DFT results

Task: estimate the HSE06 hybrid DFT result for BaCo2Si2 (I4/mmm, No. 139) (remark: doubtful: it includes the strain energy of another functional's geometry).
Answer: formation energy -0.3 eV per atom

Q: What does HSE06 hybrid DFT give for ordered CdS0.2Te0.8 (R3m, No. 160)?
A: The formation energy is -0.6 eV per atom.

Q: What does rVV10 give for Pb2Sc2STe4 (R3m, No. 160)?
A: The formation energy is -0.8 eV per atom.

Q: What does HSE06 hybrid DFT give for Sn2Ge3Se6 (C2, No. 5)?
A: The formation energy is -0.2 eV per atom.

Q: What does r2SCAN+D3(BJ)-ATM give for MgGa2SiP4 (I-42m, No. 121)?
A: The formation energy is -0.5 eV per atom.

Task: estimate the r2SCAN+SOC result for Pb5Si3 (Amm2, No. 38).
Answer: formation energy 0.3 eV per atom

Task: estimate the r2SCAN meta-GGA result for Mg4HfSiO8 (F-43m).
Answer: formation energy -3.1 eV per atom

Task: estimate the HSE06 hybrid DFT result for TiV2SiC4 (P3m1).
Answer: formation energy -0.1 eV per atom

Task: estimate the TPSS result for AuSi (Pnma) (remark: doubtful: it includes the strain energy of another functional's geometry).
Answer: formation energy 0.2 eV per atom

Task: estimate the r2SCAN meta-GGA result for Ta2NbSb (Ama2, No. 40).
Answer: formation energy -0.2 eV per atom

Q: What does r2SCAN+D3(BJ) give for KGaSn (P6_3/mmc, No. 194)?
A: The formation energy is -0.3 eV per atom.

Task: estimate the r2SCAN+SOC result for Ta8Si3C (P-3m1, No. 164).
Answer: formation energy -0.1 eV per atom